First-principles data

Calculations on PdAg3Zn4 [P4/mmm] with r2SCAN+D3(BJ)-ATM+SOC yield a volume of 14.9 Å³/atom.

With vdW-DF2, we obtain for La1 Lu1 O6 Y2 [P3m1] a mean electron mass of 2.11 m_e.